PET-MAD-S 1.6 (machine-learned potential) predicts that TiZnPt10P2 (space group I4/mmm) (remark: without LO-TO splitting) has a highest Γ-point phonon frequency of 335 1/cm.
MACE-MPA-0 (machine-learned potential) predicts that Ni13Ti3 (space group P-6m2) has a lowest ω_opt(Γ) (< 0 if imaginary) of 99.23 1/cm.
PBEsol predicts that CoPdCu4Zn6 (space group I4/mmm) has a ΔH_f of -0.14 eV per atom.
PBEsol+SOC gives VFeCo6 (space group P-6m2) (remark: doubtful) an electronic DOS in a window of about ±0.2 eV centered on the Fermi energy of 1.296 states/eV per atom, a largest local magnetic moment (spin contribution) of 2.069 μ_B and a maximum absolute m_orb over all atomic sites of 0.051 μ_B.
r2SCAN gives Y3Ir (space group Cmcm) (at 8 GPa) an electronic DOS in a window of about ±0.2 eV centered on the Fermi energy of 0.893 states/eV per atom.
MACE-MPA-0 (machine-learned potential) predicts that BiAgBa (space group P63/mmc) (-1.5% (11-20) biaxial strain) has an E(ε) − E(0) of 2.765 meV per atom and an avg. in-plane stress (+ = tension) of -0.904 GPa.
WC gives ReKF6 (space group Fm-3m) (ε_[110] = +1%, uniaxial) (remark: doubtful: the average over energy may be far from the value at the Fermi level itself, and can even change the other way) an electronic DOS in a window of about ±0.2 eV centered on the Fermi energy of 1.032 states/eV per atom.
HSE06+D3 gives xenon (space group Fm-3m) (external pressure of 8 GPa) a lattice parameter a of 5.296 Å, a density ρ of 5.871 g/cc, a mean nearest-neighbor separation of 3.745 Å, a shortest Xe–neighbor distance in the first coordination shell of 3.745 Å, a maximum first-shell Xe–neighbour separation r_max of 3.745 Å and a (V − V_0)/V_0 of -48.69 %. Measurements on Xe (fcc, Fm-3m) at ambient pressure find a = 6.24 Å and a density of 3560 kg/m³.
r2SCAN gives FeGaO4 (space group I41md) a largest local magnetic moment (spin contribution) of 2.293 μ_B.
SevenNet-0 (machine-learned potential) predicts that Bi2ScNaO6 (space group R3) has a volume per atom of 14.5 Å³ per atom.
PBEsol predicts that NbHfPbSrO6 (space group P4/nmm) has a volume per atom of 13.4 Å³ per atom.
MS-PBEl gives BeZnSn2As4 (space group I-4) (remark: doubtful: it includes the strain energy of another functional's geometry) a ΔH_f of -0.19 eV per atom.